- C2H2 adsorbed on the (100) facet of NiAl with Al as the terminating layer: rev-vdW-DF2 (remark: this method missed its lab check on binding energies) harmonic ΔG_ads at 200 °C, 10 Pa -1.87 eV, harmonic ΔG_ads at 300 °C, 10 Pa -1.61 eV, harmonic ΔG_ads at 400 °C, 10 Pa -1.35 eV